Relaxed structures from a DFT study of Mn at the coincidence interface of Ru(0001) with two sheets of graphene

They can include metastable forms and reference structures, such as a clean host or a free molecule. Learned potentials proposed many of the starting structures, and made any amorphous part.

A periodic cell (MnRu95, net moment 1.7 μB), relaxed in r2SCAN+rVV10:
96
Lattice="10.7872 0 0 -5.3936 9.342 0 0 0 12.7525" pbc="T T T"
Mn -0.002 1.556 1.062
Ru 2.697 1.56 1.062
Ru 5.391 1.556 1.061
Ru 8.086 1.56 1.061
Ru -1.355 3.892 1.061
Ru 1.351 3.892 1.062
Ru 4.042 3.891 1.061
Ru 6.741 3.891 1.061
Ru -2.698 6.228 1.061
Ru -0.002 6.226 1.061
Ru 2.694 6.228 1.061
Ru 5.392 6.229 1.061
Ru -4.049 8.559 1.061
Ru -1.351 8.563 1.061
Ru 1.347 8.563 1.061
Ru 4.045 8.559 1.061
Ru 1.343 0.78 3.191
Ru 4.044 0.779 3.187
Ru 6.739 0.779 3.187
Ru 9.44 0.781 3.191
Ru -0.002 3.109 3.191
Ru 2.693 3.113 3.183
Ru 5.391 3.113 3.188
Ru 8.09 3.113 3.183
Ru -1.351 5.45 3.187
Ru 1.347 5.45 3.187
Ru 4.043 5.45 3.188
Ru 6.74 5.45 3.187
Ru -2.699 7.785 3.187
Ru -0.003 7.785 3.187
Ru 2.695 7.784 3.187
Ru 5.391 7.787 3.183
Ru -0.002 1.556 5.308
Ru 2.695 1.557 5.313
Ru 5.392 1.557 5.313
Ru 8.088 1.557 5.314
Ru -1.351 3.892 5.313
Ru 1.347 3.892 5.313
Ru 4.042 3.891 5.311
Ru 6.741 3.891 5.311
Ru -2.699 6.227 5.313
Ru -0.002 6.227 5.312
Ru 2.695 6.227 5.312
Ru 5.391 6.229 5.311
Ru -4.048 8.562 5.313
Ru -1.351 8.563 5.312
Ru 1.346 8.563 5.312
Ru 4.044 8.562 5.313
Ru 1.346 0.779 7.437
Ru 4.043 0.778 7.438
Ru 6.739 0.778 7.437
Ru 9.437 0.779 7.437
Ru -0.002 3.113 7.437
Ru 2.693 3.113 7.438
Ru 5.391 3.114 7.437
Ru 8.089 3.113 7.437
Ru -1.351 5.45 7.437
Ru 1.346 5.45 7.437
Ru 4.043 5.45 7.437
Ru 6.74 5.449 7.437
Ru -2.699 7.784 7.437
Ru -0.003 7.785 7.437
Ru 2.694 7.785 7.437
Ru 5.391 7.786 7.437
Ru -0.002 1.556 9.567
Ru 2.695 1.557 9.562
Ru 5.391 1.557 9.562
Ru 8.088 1.557 9.562
Ru -1.352 3.892 9.562
Ru 1.347 3.892 9.562
Ru 4.042 3.891 9.564
Ru 6.741 3.891 9.565
Ru -2.699 6.227 9.562
Ru -0.002 6.227 9.563
Ru 2.695 6.227 9.562
Ru 5.392 6.229 9.564
Ru -4.048 8.562 9.562
Ru -1.35 8.563 9.563
Ru 1.347 8.563 9.563
Ru 4.044 8.562 9.562
Ru 1.343 0.781 11.683
Ru 4.044 0.779 11.687
Ru 6.739 0.779 11.688
Ru 9.441 0.78 11.684
Ru -0.002 3.109 11.684
Ru 2.693 3.113 11.691
Ru 5.391 3.113 11.687
Ru 8.09 3.113 11.691
Ru -1.351 5.45 11.688
Ru 1.347 5.449 11.688
Ru 4.043 5.45 11.687
Ru 6.74 5.45 11.687
Ru -2.699 7.784 11.688
Ru -0.002 7.785 11.688
Ru 2.695 7.784 11.688
Ru 5.391 7.787 11.691

A periodic cell (MnRu96), relaxed in r2SCAN+rVV10:
97
Lattice="10.7872 0 0 -5.3936 9.342 0 0 0 12.7525" pbc="T T T"
Mn 0.414 0.618 0.008
Ru 2.705 1.524 1.079
Ru 5.41 1.526 1.085
Ru 8.088 1.521 1.085
Ru -1.335 3.937 1.057
Ru 1.391 3.877 1.074
Ru 4.068 3.852 1.069
Ru 6.777 3.863 1.069
Ru -2.638 6.189 1.075
Ru 0.034 6.194 1.069
Ru 2.734 6.208 1.069
Ru 5.426 6.178 1.087
Ru -1.325 8.528 1.076
Ru 1.402 8.539 1.072
Ru 4.042 8.5 1.086
Ru -3.95 8.374 1.191
Ru -0.186 1.814 1.495
Ru 1.39 0.743 3.235
Ru 4.064 0.754 3.19
Ru 6.764 0.756 3.204
Ru 2.73 3.09 3.195
Ru 5.433 3.094 3.185
Ru 8.128 3.098 3.212
Ru -1.315 5.439 3.222
Ru 1.399 5.442 3.209
Ru 4.078 5.42 3.197
Ru 6.784 5.416 3.201
Ru 5.418 7.746 3.223
Ru 0.043 7.764 3.194
Ru 2.742 7.763 3.212
Ru 9.399 0.705 3.295
Ru -2.628 7.751 3.252
Ru 0.071 3.242 3.373
Ru 0.04 1.537 5.337
Ru 2.743 1.537 5.323
Ru 5.435 1.54 5.311
Ru 8.112 1.544 5.34
Ru 4.098 3.873 5.315
Ru 6.785 3.87 5.325
Ru -2.655 6.197 5.331
Ru 0.046 6.214 5.332
Ru 2.742 6.209 5.328
Ru 5.438 6.192 5.321
Ru -4.003 8.536 5.325
Ru -1.295 8.544 5.318
Ru 1.39 8.539 5.321
Ru -1.332 3.891 5.361
Ru 1.425 3.898 5.365
Ru 4.087 8.527 5.352
Ru 4.124 0.74 7.408
Ru 6.782 0.748 7.439
Ru 1.4 0.752 7.434
Ru 9.483 0.75 7.445
Ru 0.048 3.093 7.448
Ru 2.751 3.131 7.405
Ru 5.447 3.097 7.438
Ru 4.095 5.429 7.442
Ru 6.789 5.423 7.448
Ru -2.632 7.746 7.431
Ru 0.047 7.76 7.445
Ru 2.733 7.755 7.448
Ru 5.429 7.752 7.419
Ru 8.135 3.1 7.452
Ru -1.296 5.426 7.459
Ru 1.395 5.434 7.455
Ru 2.863 1.631 9.398
Ru 0.037 1.526 9.535
Ru 5.455 1.531 9.546
Ru 8.116 1.549 9.518
Ru -4.002 8.442 9.476
Ru 4.088 8.514 9.547
Ru -1.291 3.846 9.58
Ru 1.399 3.858 9.575
Ru 4.101 3.882 9.56
Ru 6.792 3.868 9.575
Ru -2.639 6.185 9.566
Ru 0.051 6.2 9.584
Ru 2.744 6.19 9.573
Ru 5.44 6.205 9.558
Ru -1.293 8.537 9.558
Ru 1.388 8.532 9.568
Ru 1.754 0.696 11.276
Ru 9.314 0.715 11.578
Ru 4.167 0.762 11.712
Ru 6.766 0.759 11.695
Ru 0.055 3.054 11.691
Ru 2.751 3.091 11.695
Ru 5.436 3.076 11.7
Ru 8.137 3.066 11.694
Ru -1.296 5.397 11.685
Ru 1.391 5.398 11.7
Ru 4.098 5.423 11.701
Ru 6.782 5.433 11.698
Ru -2.639 7.715 11.686
Ru 0.046 7.75 11.701
Ru 2.725 7.737 11.683
Ru 5.43 7.7 11.684

A periodic cell (Ru96), relaxed in r2SCAN+rVV10:
96
Lattice="10.7872 0 0 -5.3936 9.342 0 0 0 12.7525" pbc="T T T"
Ru 0.044 1.53 1.072
Ru 2.741 1.53 1.071
Ru 5.437 1.53 1.072
Ru 8.134 1.53 1.071
Ru -1.304 3.866 1.072
Ru 1.392 3.866 1.071
Ru 4.089 3.866 1.071
Ru 6.786 3.866 1.071
Ru -2.653 6.201 1.071
Ru 0.044 6.201 1.071
Ru 2.741 6.201 1.072
Ru 5.438 6.201 1.071
Ru -4.001 8.537 1.071
Ru -1.304 8.537 1.071
Ru 1.392 8.537 1.072
Ru 4.089 8.537 1.071
Ru 1.392 0.752 3.197
Ru 4.089 0.752 3.197
Ru 6.786 0.752 3.197
Ru 9.482 0.752 3.197
Ru 0.044 3.088 3.197
Ru 2.74 3.088 3.197
Ru 5.437 3.088 3.197
Ru 8.134 3.088 3.197
Ru -1.305 5.423 3.197
Ru 1.392 5.423 3.197
Ru 4.089 5.423 3.197
Ru 6.786 5.423 3.197
Ru -2.653 7.759 3.197
Ru 0.044 7.759 3.197
Ru 2.74 7.759 3.197
Ru 5.437 7.759 3.197
Ru 0.044 1.53 5.322
Ru 2.741 1.53 5.322
Ru 5.437 1.53 5.322
Ru 8.134 1.53 5.322
Ru -1.304 3.866 5.322
Ru 1.392 3.866 5.322
Ru 4.089 3.866 5.322
Ru 6.786 3.866 5.322
Ru -2.653 6.201 5.322
Ru 0.044 6.201 5.322
Ru 2.741 6.201 5.322
Ru 5.438 6.201 5.322
Ru -4.001 8.537 5.322
Ru -1.304 8.537 5.322
Ru 1.392 8.537 5.322
Ru 4.089 8.537 5.322
Ru 1.392 0.753 7.447
Ru 4.089 0.753 7.447
Ru 6.786 0.752 7.447
Ru 9.482 0.753 7.447
Ru 0.044 3.088 7.448
Ru 2.74 3.088 7.448
Ru 5.437 3.088 7.448
Ru 8.134 3.088 7.448
Ru -1.305 5.423 7.447
Ru 1.392 5.423 7.447
Ru 4.089 5.424 7.447
Ru 6.786 5.423 7.447
Ru -2.653 7.759 7.447
Ru 0.044 7.759 7.448
Ru 2.74 7.759 7.447
Ru 5.437 7.759 7.448
Ru 0.044 1.53 9.573
Ru 2.741 1.53 9.573
Ru 5.437 1.53 9.573
Ru 8.134 1.53 9.573
Ru -1.305 3.866 9.573
Ru 1.392 3.866 9.573
Ru 4.089 3.866 9.573
Ru 6.786 3.866 9.573
Ru -2.653 6.201 9.573
Ru 0.044 6.201 9.573
Ru 2.741 6.202 9.573
Ru 5.438 6.201 9.573
Ru -4.001 8.537 9.573
Ru -1.304 8.537 9.573
Ru 1.392 8.537 9.573
Ru 4.089 8.537 9.573
Ru 1.392 0.753 11.698
Ru 4.089 0.753 11.698
Ru 6.786 0.753 11.698
Ru 9.482 0.753 11.698
Ru 0.044 3.088 11.698
Ru 2.74 3.088 11.698
Ru 5.437 3.088 11.698
Ru 8.134 3.088 11.698
Ru -1.305 5.424 11.698
Ru 1.392 5.424 11.698
Ru 4.089 5.424 11.698
Ru 6.786 5.424 11.698
Ru -2.653 7.759 11.698
Ru 0.044 7.759 11.698
Ru 2.74 7.759 11.698
Ru 5.437 7.759 11.698

A periodic cell (C64MnRu90, net moment 2.2 μB), relaxed in r2SCAN+rVV10 with the first 45 atoms held:
155
Lattice="9.4387 2.3355 0 -6.7419 7.0064 0 -5.3935 1.557 21.6788" pbc="T T T"
C 0.652 2.34 15.32
C -6.762 7.011 15.32
C -4.403 7.597 15.32
C -5.752 7.985 15.275
C -1.706 1.754 15.358
C -3.054 2.145 15.386
C -0.696 2.728 15.373
C 3.01 2.925 15.358
C 1.661 3.314 15.373
C -3.391 3.509 15.397
C 5.372 3.507 15.397
C -4.739 3.899 15.386
C 4.023 3.898 15.386
C -5.076 5.262 15.358
C 3.686 5.261 15.397
C -6.424 5.65 15.373
C -4.065 6.236 15.373
C -8.11 7.398 15.373
C -3.393 8.57 15.373
C -1.033 4.089 15.487
C -2.381 4.481 15.474
C 1.326 4.673 15.488
C 2.339 5.649 15.474
C -2.72 5.847 15.488
C 2.005 7.013 15.487
C -2.046 8.182 15.487
C 0.319 8.764 15.488
C -1.033 9.153 15.474
C -0.021 5.062 15.56
C -0.358 6.428 15.624
C -1.71 6.819 15.56
C 0.657 7.403 15.56
Ru -3.054 1.765 18.671
Ru -7.096 4.091 18.667
Ru -4.411 4.089 18.671
Ru -1.71 4.089 18.667
Ru 1.001 4.087 18.668
Ru 3.694 4.088 18.671
Ru -8.449 6.44 18.668
Ru -5.756 6.429 18.675
Ru -3.065 6.421 18.668
Ru -0.358 6.428 18.653
Ru -7.097 8.766 18.675
Ru -4.402 8.759 18.675
Ru -1.707 8.768 18.667
Ru -0.358 0.202 1.169
Ru -1.709 2.536 1.167
Ru 0.991 2.537 1.169
Ru 3.687 2.539 1.167
Ru 6.384 2.539 1.164
Ru -3.056 4.871 1.164
Ru -0.359 4.872 1.168
Ru 2.34 4.872 1.164
Ru 5.035 4.872 1.171
Ru -4.403 7.208 1.169
Ru -1.706 7.209 1.168
Ru 0.991 7.207 1.168
Ru 3.689 7.207 1.167
Ru 0.991 0.98 3.309
Ru -3.056 3.315 3.302
Ru -0.357 3.314 3.3
Ru 2.34 3.317 3.306
Ru 5.036 3.317 3.302
Ru 7.731 3.315 3.306
Ru -4.402 5.65 3.306
Ru 3.689 5.649 3.302
Ru -1.705 5.652 3.299
Ru 0.99 5.651 3.298
Ru -3.055 7.987 3.3
Ru -0.357 7.985 3.298
Ru 2.34 7.987 3.3
Ru -1.709 2.532 5.431
Ru 0.994 2.54 5.437
Ru 3.684 2.541 5.431
Ru 6.388 2.539 5.429
Ru -3.059 4.874 5.429
Ru -0.358 4.87 5.435
Ru 2.339 4.867 5.429
Ru 5.035 4.872 5.444
Ru -7.105 7.209 5.437
Ru -4.402 7.202 5.437
Ru -1.707 7.209 5.435
Ru 0.993 7.208 5.435
Ru 3.693 7.207 5.431
Ru -5.751 7.985 7.543
Ru -1.713 0.981 7.573
Ru -3.058 3.311 7.559
Ru -0.366 3.313 7.557
Ru 2.344 3.319 7.573
Ru 5.035 3.319 7.559
Ru -4.401 5.643 7.573
Ru -1.707 5.645 7.576
Ru 3.692 5.648 7.559
Ru 0.996 5.652 7.576
Ru -3.052 7.993 7.557
Ru -0.361 7.988 7.576
Ru 2.344 7.979 7.557
Ru 0.96 2.54 9.602
Ru 2.341 4.846 9.632
Ru -3.076 4.882 9.631
Ru -0.358 4.876 9.586
Mn 5.036 4.871 9.641
Ru -7.088 7.178 9.602
Ru -4.384 7.23 9.601
Ru -1.7 7.203 9.586
Ru 0.987 7.203 9.586
Ru -0.337 9.555 9.631
Ru -1.713 2.549 9.662
Ru 3.702 2.535 9.662
Ru -5.759 4.858 9.662
C -4.403 2.534 11.806
C -5.417 6.619 11.831
C -7.099 8.376 11.83
C -4.737 8.955 11.832
C -1.708 1.76 11.851
C 0.658 2.368 11.855
C 3.018 2.923 11.852
C -2.018 3.132 11.946
C -3.377 3.517 11.87
C 5.375 3.489 11.87
C -6.113 4.3 11.946
C 2.651 4.308 11.93
C -3.697 4.88 11.93
C -5.08 5.255 11.852
C 3.671 5.266 11.87
C -6.789 7 11.855
C -4.38 7.576 11.855
C -9.466 7.756 11.929
C -2.38 9.511 11.946
C 0.324 3.719 12.197
C -7.792 6.034 12.195
C -3.043 7.19 12.195
C -1.016 4.102 12.253
C 1.326 4.689 12.273
C -2.704 5.837 12.272
C 1.984 7.018 12.253
C -2.041 8.159 12.252
C 0.305 8.753 12.272
C -1.366 5.449 12.472
C 0.993 6.041 12.472
C -0.7 7.788 12.471
C -0.357 6.426 12.59
Ru -4.403 2.536 20.717
Ru -1.707 2.538 20.714
Ru -5.754 4.869 20.714
Ru -3.055 4.87 20.713
Ru -0.358 4.875 20.706
Ru 2.34 4.872 20.713
Ru -9.798 7.207 20.713
Ru -7.102 7.207 20.715
Ru -4.402 7.205 20.715
Ru -1.703 7.205 20.706
Ru 0.987 7.205 20.706
Ru -5.75 9.544 20.715
Ru -3.052 9.541 20.714

A periodic cell (C64MnRu90, net moment 1 μB), relaxed in r2SCAN+rVV10 with the first 45 atoms held:
155
Lattice="9.4387 2.3355 0 -6.7419 7.0064 0 -5.3935 1.557 21.6788" pbc="T T T"
C 0.652 2.34 15.32
C -6.762 7.011 15.32
C -4.403 7.597 15.32
C -5.752 7.985 15.275
C -1.706 1.754 15.358
C -3.054 2.145 15.386
C -0.696 2.728 15.373
C 3.01 2.925 15.358
C 1.661 3.314 15.373
C -3.391 3.509 15.397
C 5.372 3.507 15.397
C -4.739 3.899 15.386
C 4.023 3.898 15.386
C -5.076 5.262 15.358
C 3.686 5.261 15.397
C -6.424 5.65 15.373
C -4.065 6.236 15.373
C -8.11 7.398 15.373
C -3.393 8.57 15.373
C -1.033 4.089 15.487
C -2.381 4.481 15.474
C 1.326 4.673 15.488
C 2.339 5.649 15.474
C -2.72 5.847 15.488
C 2.005 7.013 15.487
C -2.046 8.182 15.487
C 0.319 8.764 15.488
C -1.033 9.153 15.474
C -0.021 5.062 15.56
C -0.358 6.428 15.624
C -1.71 6.819 15.56
C 0.657 7.403 15.56
Ru -3.054 1.765 18.671
Ru -7.096 4.091 18.667
Ru -4.411 4.089 18.671
Ru -1.71 4.089 18.667
Ru 1.001 4.087 18.668
Ru 3.694 4.088 18.671
Ru -8.449 6.44 18.668
Ru -5.756 6.429 18.675
Ru -3.065 6.421 18.668
Ru -0.358 6.428 18.653
Ru -7.097 8.766 18.675
Ru -4.402 8.759 18.675
Ru -1.707 8.768 18.667
Ru -0.358 0.201 1.167
Ru -1.708 2.539 1.171
Ru 0.99 2.537 1.166
Ru 3.687 2.538 1.166
Ru 6.383 2.538 1.163
Ru -3.055 4.872 1.167
Ru -0.36 4.873 1.169
Ru 2.34 4.874 1.163
Ru 5.036 4.872 1.158
Ru -4.401 7.207 1.171
Ru -1.705 7.209 1.168
Ru 0.989 7.205 1.171
Ru 3.688 7.206 1.167
Ru 0.991 0.98 3.303
Ru -3.056 3.314 3.3
Ru -0.358 3.314 3.297
Ru 2.339 3.317 3.295
Ru 5.036 3.316 3.298
Ru 7.731 3.315 3.296
Ru -4.402 5.65 3.297
Ru -1.706 5.65 3.313
Ru 3.689 5.65 3.299
Ru 0.993 5.651 3.299
Ru -3.056 7.989 3.299
Ru -0.358 7.988 3.298
Ru 2.341 7.986 3.298
Ru -1.71 2.534 5.434
Ru 0.993 2.54 5.429
Ru 3.69 2.542 5.436
Ru 6.382 2.54 5.433
Ru -3.049 4.876 5.431
Ru -0.365 4.874 5.427
Ru 2.342 4.867 5.433
Ru 5.034 4.873 5.434
Ru -7.103 7.209 5.427
Ru -4.403 7.205 5.429
Ru -1.706 7.201 5.424
Ru 0.993 7.209 5.429
Ru 3.692 7.203 5.434
Ru -5.754 7.992 7.54
Ru -1.708 0.973 7.563
Ru -3.041 3.316 7.565
Ru -0.372 3.311 7.555
Ru 2.339 3.308 7.566
Ru 5.036 3.308 7.566
Mn -1.708 5.65 7.594
Ru -4.402 5.658 7.562
Ru 0.993 5.652 7.567
Ru 3.675 5.657 7.566
Ru -3.056 7.989 7.554
Ru -0.351 7.98 7.568
Ru 2.353 7.978 7.555
Ru -1.72 2.543 9.646
Ru 0.962 2.537 9.606
Ru 2.334 4.847 9.621
Ru -3.049 4.896 9.601
Ru -0.389 4.895 9.561
Ru 5.032 4.873 9.579
Ru -7.086 7.181 9.601
Ru -4.39 7.234 9.596
Ru -1.694 7.18 9.562
Ru 0.993 7.194 9.579
Ru -0.341 9.545 9.621
Ru 3.705 2.536 9.656
Ru -5.751 4.854 9.658
C -4.413 2.528 11.809
C -5.427 6.611 11.833
C -6.8 6.993 11.849
C -7.112 8.37 11.832
C -4.748 8.948 11.833
C -1.72 1.756 11.869
C 0.647 2.361 11.867
C 3.008 2.916 11.864
C -3.389 3.511 11.936
C 5.365 3.482 11.893
C -5.089 5.246 11.878
C 3.66 5.258 11.898
C -4.391 7.568 11.857
C -9.477 7.753 11.947
C -2.033 3.125 11.995
C -6.123 4.291 11.966
C 2.642 4.299 11.95
C -3.712 4.868 11.991
C -2.39 9.505 11.961
C 0.312 3.71 12.216
C -7.804 6.027 12.186
C -3.054 7.184 12.205
C -1.028 4.092 12.285
C 1.314 4.679 12.285
C -2.717 5.831 12.291
C 1.973 7.009 12.251
C -2.053 8.152 12.264
C 0.295 8.745 12.268
C -1.376 5.442 12.48
C 0.982 6.033 12.47
C -0.711 7.781 12.467
C -0.368 6.419 12.585
Ru -4.403 2.535 20.718
Ru -1.708 2.538 20.713
Ru -5.755 4.869 20.713
Ru -3.055 4.87 20.711
Ru -0.358 4.873 20.707
Ru 2.34 4.873 20.712
Ru -9.798 7.208 20.71
Ru -7.103 7.207 20.716
Ru -4.402 7.205 20.712
Ru -1.705 7.205 20.707
Ru 0.989 7.206 20.706
Ru -5.75 9.543 20.712
Ru -3.053 9.541 20.715

A periodic cell (C64MnRu90, net moment 2.8 μB), relaxed in r2SCAN+rVV10 with the first 45 atoms held:
155
Lattice="9.4387 2.3355 0 -6.7419 7.0064 0 -5.3935 1.557 21.6788" pbc="T T T"
C 0.652 2.34 15.32
C -6.762 7.011 15.32
C -4.403 7.597 15.32
C -5.752 7.985 15.275
C -1.706 1.754 15.358
C -3.054 2.145 15.386
C -0.696 2.728 15.373
C 3.01 2.925 15.358
C 1.661 3.314 15.373
C -3.391 3.509 15.397
C 5.372 3.507 15.397
C -4.739 3.899 15.386
C 4.023 3.898 15.386
C -5.076 5.262 15.358
C 3.686 5.261 15.397
C -6.424 5.65 15.373
C -4.065 6.236 15.373
C -8.11 7.398 15.373
C -3.393 8.57 15.373
C -1.033 4.089 15.487
C -2.381 4.481 15.474
C 1.326 4.673 15.488
C 2.339 5.649 15.474
C -2.72 5.847 15.488
C 2.005 7.013 15.487
C -2.046 8.182 15.487
C 0.319 8.764 15.488
C -1.033 9.153 15.474
C -0.021 5.062 15.56
C -0.358 6.428 15.624
C -1.71 6.819 15.56
C 0.657 7.403 15.56
Ru -3.054 1.765 18.671
Ru -7.096 4.091 18.667
Ru -4.411 4.089 18.671
Ru -1.71 4.089 18.667
Ru 1.001 4.087 18.668
Ru 3.694 4.088 18.671
Ru -8.449 6.44 18.668
Ru -5.756 6.429 18.675
Ru -3.065 6.421 18.668
Ru -0.358 6.428 18.653
Ru -7.097 8.766 18.675
Ru -4.402 8.759 18.675
Ru -1.707 8.768 18.667
Ru -0.359 0.202 1.167
Ru -1.708 2.539 1.163
Ru 0.99 2.539 1.164
Ru 3.688 2.539 1.168
Ru 6.383 2.538 1.166
Ru -3.054 4.871 1.162
Ru -0.359 4.873 1.182
Ru 2.338 4.872 1.162
Ru 5.036 4.873 1.16
Ru -4.403 7.209 1.167
Ru -1.704 7.209 1.163
Ru 0.99 7.206 1.162
Ru 3.689 7.206 1.167
Ru 0.992 0.98 3.3
Ru -3.054 3.317 3.309
Ru -0.358 3.316 3.299
Ru 2.338 3.319 3.305
Ru 5.036 3.318 3.301
Ru 7.73 3.315 3.295
Ru 3.69 5.65 3.298
Ru -4.403 5.65 3.293
Ru -1.706 5.651 3.298
Ru 0.991 5.652 3.299
Ru -3.055 7.991 3.297
Ru -0.358 7.986 3.307
Ru 2.341 7.988 3.295
Ru -1.712 2.538 5.427
Ru 0.997 2.54 5.424
Ru 3.683 2.543 5.441
Ru 6.384 2.537 5.439
Ru -3.059 4.869 5.428
Ru -0.357 4.873 5.446
Ru 2.344 4.868 5.428
Ru 5.039 4.875 5.438
Ru -7.103 7.21 5.428
Ru -4.401 7.206 5.43
Ru -1.705 7.212 5.425
Ru 0.989 7.214 5.423
Ru 3.689 7.206 5.435
Ru -0.365 3.329 7.545
Ru -5.755 7.983 7.539
Ru -1.706 0.978 7.561
Ru -3.037 3.323 7.571
Ru 2.327 3.318 7.574
Ru 5.034 3.306 7.562
Ru -1.698 5.645 7.556
Ru 0.985 5.643 7.552
Ru -4.405 5.658 7.559
Ru 3.685 5.658 7.559
Ru -3.054 7.996 7.554
Ru -0.357 7.979 7.581
Ru 2.348 7.981 7.552
Ru -1.721 2.53 9.644
Ru 0.966 2.531 9.615
Ru -5.745 4.855 9.649
Ru -3.078 4.881 9.621
Ru 2.349 4.851 9.624
Ru 5.035 4.879 9.576
Ru -7.098 7.181 9.593
Ru -4.39 7.24 9.594
Ru -1.707 7.218 9.59
Ru 0.998 7.201 9.588
Ru -0.337 9.552 9.62
Ru 3.704 2.533 9.652
Mn -0.362 4.88 9.702
C -4.444 2.535 11.798
C -5.458 6.616 11.816
C -6.831 7 11.838
C -4.423 7.574 11.839
C -7.143 8.379 11.845
C -4.783 8.956 11.836
C -1.749 1.765 11.883
C 0.614 2.368 11.894
C 2.974 2.922 11.861
C -3.418 3.516 11.936
C 5.333 3.49 11.873
C 2.607 4.305 11.949
C -5.121 5.251 11.86
C 3.626 5.263 11.89
C -9.507 7.759 11.93
C -2.423 9.512 11.938
C -2.063 3.131 12.03
C -6.155 4.295 11.955
C -3.742 4.873 11.978
C -7.835 6.032 12.169
C 1.939 7.014 12.231
C -3.084 7.188 12.174
C -2.082 8.157 12.232
C 0.264 8.751 12.25
C 0.28 3.71 12.269
C -1.062 4.091 12.349
C 1.281 4.682 12.305
C -2.745 5.835 12.277
C -0.741 7.786 12.447
C -1.409 5.445 12.506
C 0.949 6.038 12.47
C -0.4 6.425 12.588
Ru -4.403 2.535 20.718
Ru -1.708 2.54 20.714
Ru -5.754 4.872 20.711
Ru -3.055 4.87 20.713
Ru -0.358 4.873 20.706
Ru 2.34 4.871 20.711
Ru -9.799 7.208 20.712
Ru -7.1 7.206 20.71
Ru -4.405 7.203 20.71
Ru -1.704 7.206 20.707
Ru 0.989 7.207 20.709
Ru -5.751 9.545 20.715
Ru -3.051 9.542 20.714

A periodic cell (C64MnRu90, net moment 1.3 μB), relaxed in r2SCAN+rVV10 with the first 45 atoms held:
155
Lattice="9.4387 2.3355 0 -6.7419 7.0064 0 -5.3935 1.557 21.6788" pbc="T T T"
C 0.652 2.34 15.32
C -6.762 7.011 15.32
C -4.403 7.597 15.32
C -5.752 7.985 15.275
C -1.706 1.754 15.358
C -3.054 2.145 15.386
C -0.696 2.728 15.373
C 3.01 2.925 15.358
C 1.661 3.314 15.373
C -3.391 3.509 15.397
C 5.372 3.507 15.397
C -4.739 3.899 15.386
C 4.023 3.898 15.386
C -5.076 5.262 15.358
C 3.686 5.261 15.397
C -6.424 5.65 15.373
C -4.065 6.236 15.373
C -8.11 7.398 15.373
C -3.393 8.57 15.373
C -1.033 4.089 15.487
C -2.381 4.481 15.474
C 1.326 4.673 15.488
C 2.339 5.649 15.474
C -2.72 5.847 15.488
C 2.005 7.013 15.487
C -2.046 8.182 15.487
C 0.319 8.764 15.488
C -1.033 9.153 15.474
C -0.021 5.062 15.56
C -0.358 6.428 15.624
C -1.71 6.819 15.56
C 0.657 7.403 15.56
Ru -3.054 1.765 18.671
Ru -7.096 4.091 18.667
Ru -4.411 4.089 18.671
Ru -1.71 4.089 18.667
Ru 1.001 4.087 18.668
Ru 3.694 4.088 18.671
Ru -8.449 6.44 18.668
Ru -5.756 6.429 18.675
Ru -3.065 6.421 18.668
Ru -0.358 6.428 18.653
Ru -7.097 8.766 18.675
Ru -4.402 8.759 18.675
Ru -1.707 8.768 18.667
Ru -0.357 0.201 1.171
Ru -1.707 2.535 1.169
Ru 0.991 2.535 1.169
Ru 3.689 2.537 1.166
Ru 6.384 2.535 1.163
Ru -3.053 4.868 1.17
Ru -0.359 4.87 1.169
Ru 2.339 4.87 1.169
Ru 5.035 4.87 1.158
Ru -4.402 7.206 1.166
Ru -1.706 7.207 1.166
Ru 0.992 7.204 1.165
Ru 3.688 7.204 1.168
Ru 0.992 0.976 3.302
Ru -3.056 3.311 3.3
Ru -0.358 3.312 3.313
Ru 2.341 3.314 3.296
Ru 5.037 3.314 3.299
Ru 7.732 3.31 3.295
Ru -4.4 5.647 3.296
Ru -1.706 5.648 3.297
Ru 0.992 5.648 3.298
Ru 3.689 5.646 3.3
Ru -3.055 7.985 3.298
Ru -0.358 7.984 3.296
Ru 2.341 7.983 3.298
Ru -1.699 2.538 5.429
Ru 0.985 2.539 5.425
Ru 3.687 2.532 5.436
Ru 6.382 2.538 5.434
Ru -3.058 4.867 5.435
Ru -0.357 4.86 5.424
Ru 2.343 4.866 5.434
Ru 5.038 4.866 5.432
Ru -7.103 7.203 5.43
Ru -4.401 7.201 5.429
Ru -1.705 7.206 5.429
Ru 0.993 7.205 5.428
Ru 3.69 7.202 5.433
Ru -5.758 7.979 7.541
Ru -1.699 0.973 7.564
Ru -3.038 3.317 7.562
Mn -0.362 3.305 7.588
Ru 2.333 3.31 7.562
Ru 5.027 3.298 7.564
Ru -1.714 5.642 7.569
Ru 0.997 5.636 7.566
Ru -4.407 5.654 7.563
Ru 3.689 5.652 7.563
Ru -3.049 7.981 7.558
Ru -0.353 7.985 7.573
Ru 2.34 7.967 7.556
Ru -1.708 2.543 9.642
Ru 0.95 2.537 9.591
Ru 2.339 4.843 9.615
Ru -3.07 4.88 9.617
Ru -0.366 4.855 9.567
Ru 5.04 4.866 9.574
Ru -7.089 7.173 9.595
Ru -4.391 7.226 9.606
Ru -1.688 7.197 9.582
Ru 0.983 7.179 9.583
Ru -0.343 9.545 9.62
Ru 3.705 2.524 9.655
Ru -5.759 4.85 9.662
C -4.418 2.542 11.795
C -5.433 6.627 11.83
C -7.117 8.386 11.847
C -4.754 8.963 11.85
C -1.724 1.771 11.882
C 0.641 2.374 11.878
C 3.001 2.929 11.867
C -3.393 3.526 11.913
C 5.36 3.497 11.891
C -6.13 4.306 11.946
C 2.635 4.314 11.941
C -5.095 5.261 11.858
C 3.653 5.272 11.879
C -6.806 7.008 11.852
C -4.397 7.584 11.868
C -2.038 3.14 11.997
C -3.715 4.886 11.965
C -9.482 7.768 11.953
C -2.396 9.52 11.961
C 0.306 3.726 12.21
C -7.809 6.042 12.191
C 1.966 7.025 12.243
C -3.06 7.199 12.211
C -1.035 4.109 12.282
C 1.308 4.696 12.276
C -2.722 5.846 12.293
C -2.058 8.168 12.268
C 0.29 8.761 12.276
C -1.384 5.457 12.486
C 0.975 6.049 12.463
C -0.716 7.797 12.474
C -0.375 6.435 12.589
Ru -4.404 2.535 20.716
Ru -1.707 2.538 20.714
Ru -5.754 4.868 20.718
Ru -3.055 4.869 20.709
Ru -0.358 4.872 20.707
Ru 2.34 4.871 20.71
Ru -9.797 7.205 20.712
Ru -7.103 7.205 20.712
Ru -4.402 7.202 20.712
Ru -1.706 7.204 20.708
Ru 0.989 7.206 20.706
Ru -5.75 9.543 20.713
Ru -3.051 9.541 20.715
